Calculated properties

HSE06 on r²SCAN+rVV10 geometries predicts that a freestanding (001)-oriented tetragonal Hf$_{0.5}$Zr$_{0.5}$O$_2$ (P42/nmc) thin film with a thickness of 6 cation layers (uncapped, 2×1 surface supercell, Hf and Zr each occupying every other cation plane, face indexed on a 3.6 × 3.6 × 5.2 Å lattice) (remark: not checked against measurements; it may have no barrier to the lower form; only metastable; the k-mesh can miss a band edge) has a bulk-referenced electron affinity (average of the two surfaces) of 3.00 eV.
HSE06 on r²SCAN+rVV10 geometries gives a freestanding (110)-oriented tetragonal ZrO$_2$ (P42/nmc) thin film with a thickness of 6 cation layers (planes indexed in a 3.6 Å × 3.6 Å × 5.2 Å cell, 3 O → 2 N exchanges at a coverage of 1 per 26 Å² cell on each face) (remark: not checked against measurements; it may have no barrier to the lower form; only metastable; the k-mesh can miss a band edge) an E$_{EA}$ from the bulk CB edge on the high-vacuum-level side of the film of 3.32 eV and a bulk-referenced electron affinity (lower-vacuum-level side) of 1.48 eV.
r²SCAN+rVV10 gives a freestanding (112)-oriented tetragonal HfO$_2$ (P42/nmc) thin film with a thickness of 8 cation layers (Miller indices referred to a 3.6 × 3.6 × 5.2 Å cell, under -1.5% biaxial strain, clean surfaces) (remark: not checked against measurements; it may have no barrier to the lower form; only metastable; the k-mesh can miss a band edge) a bulk-referenced electron affinity (average of the two surfaces) of 2.14 eV.
one-shot HSE06 on r²SCAN+rVV10 orbitals and geometries gives a freestanding anatase (I41/amd) TiO$_2$ (001) slab with 6 cation layers (1 adsorbed H$_2$O per face in a 2×2 cell (57 Å²)) (remark: not checked against measurements; sensitive to the arrangement of H; one-shot gaps come out too wide in this compound; the k-mesh can miss a band edge) a bulk-referenced electron affinity (average of the two surfaces) of 3.73 eV.